DFT results

r2SCAN-D4//ωB97X-D3(BJ) run on gaseous VOBr2⁻, triplet, anion of: dibromooxovanadium (remark: the singlet is spin-contaminated, so the true gap is probably about twice this) finished: electronic energy of the singlet state with respect to the triplet state = 0.21 eV
PBE0-D3(BJ)//ωB97X-D3(BJ) run on gaseous ZrCp(NH2), name: amido(cyclopentadienyl)zirconium (remark: the singlet is spin-contaminated, so the true gap is probably about twice this) finished: electronic energy of the singlet state with respect to the triplet state = 0.17 eV
B2GP-PLYP-D3(BJ)//ωB97X-D3(BJ) run on gaseous NbI4⁻, triplet, anion of: niobium tetraiodide (remark: the singlet is spin-contaminated, so the true gap is probably about twice this) finished: electronic energy of the singlet state with respect to the triplet state = 0.35 eV
r2SCAN-D4//ωB97X-D3(BJ) run on gaseous InO⁺, triplet, in loosely held pieces, cation of: indium monoxide (remark: the singlet is spin-contaminated, so the true gap is probably about twice this) finished: electronic energy of the singlet state with respect to the triplet state = 0.18 eV
r2SCAN-D4//ωB97X-D3(BJ) run on gaseous Zr(OiPr)⁺, triplet, cation of: isopropoxozirconium (remark: the singlet is spin-contaminated, so the true gap is probably about twice this) finished: electronic energy of the singlet state with respect to the triplet state = 0.21 eV
PBE0-D3(BJ)//ωB97X-D3(BJ) run on gaseous Ni(NMe2)2, name: bis(dimethylamido)nickel (remark: the singlet is spin-contaminated, so the true gap may differ much; a ground state's spin is unsure) finished: electronic energy of the singlet state with respect to the triplet state = 0.14 eV
r2SCAN-D4//ωB97X-D3(BJ) run on gaseous TeBr⁺, triplet, cation of: tellurium monobromide (remark: the singlet is spin-contaminated, so the true gap is probably about twice this) finished: electronic energy of the singlet state with respect to the triplet state = 0.28 eV
PBE0-D3(BJ)//ωB97X-D3(BJ) run on gaseous Ir(O)H2⁺, triplet, cation of: dihydridooxoiridium (remark: the singlet is spin-contaminated, so the true gap is probably about twice this) finished: electronic energy of the singlet state with respect to the triplet state = 0.33 eV
B2GP-PLYP-D3(BJ)//ωB97X-D3(BJ) run on gaseous Nb(NMe2)2⁻, triplet, anion of: bis(dimethylamido)niobium (remark: the singlet is spin-contaminated, so the true gap is probably about twice this; spin-contaminated) finished: electronic energy of the singlet state with respect to the triplet state = 0.09 eV
r2SCAN-D4//ωB97X-D3(BJ) run on gaseous ZrClI, name: chloroiodozirconium (remark: the singlet is spin-contaminated, so the true gap is probably about twice this) finished: electronic energy of the singlet state with respect to the triplet state = 0.18 eV
PBE0-D3(BJ)//ωB97X-D3(BJ) run on gaseous NbOBr, name: bromooxoniobium (remark: the singlet is spin-contaminated, so the true gap is probably about twice this) finished: electronic energy of the singlet state with respect to the triplet state = 0.30 eV
B2GP-PLYP-D3(BJ)//ωB97X-D3(BJ) run on gaseous TiCl3⁻, triplet, anion of: titanium trichloride (remark: the singlet is spin-contaminated, so the true gap is probably about twice this) finished: electronic energy of the singlet state with respect to the triplet state = 0.31 eV